formula & system & method & remark & result \\
\hline
clean (111) surface of copper & inhibitor layer of butylamine (bound by BuNH2 → C4H10N* + ½ H2), 1.48 nm² cell & RPBE//r2SCAN+rVV10 & r2SCAN+rVV10 missed its lab check on layers' densities and losses; the full layer is unfavourable at 200 °C and 100 Pa & full-layer coverage, until sites run out or further molecules gain over 0.5 eV less than the first 6.1 molecules per nm² \\
methyl-terminated amorphous SiO$_2$ with residual OH (2.8 Si-CH$_3$ and 1.4 OH per nm²), a model of SiOCH & inhibitor layer of butylphosphonic acid (bound by BuPO3H2 + OH* → PC4H10O3* + H2O), 1.45 nm² cell & r2SCAN+rVV10 & this method missed its lab check on layers' densities and losses; another form might fill its gaps; one patch of a glass that a learned potential made; the slab may have a lower form & full-layer coverage, until sites run out or further molecules gain over 0.6 eV less than the first 0.7 molecules per nm² \\
clean (110) surface of molybdenum & inhibitor layer of hexanethiol (bound by HexSH → C6H13* + S* + ½ H2), 1.54 nm² cell & r2SCAN+rVV10 & this method missed its lab check on layers' densities and losses; the first product reacted further; this form may be reached only by further steps & full-layer coverage, until sites run out or further molecules gain over 1.6 eV less than the first 2.6 molecules per nm² \\
clean (0001) surface of ruthenium & inhibitor layer of acetone (bound by acetone → C3H5O* + ½ H2), 1.57 nm² cell & optB88-vdW//r2SCAN+rVV10 & r2SCAN+rVV10 missed its lab check on layers' densities and losses & full-layer coverage, until sites run out or further molecules gain over 1.0 eV less than the first 5.1 molecules per nm² \\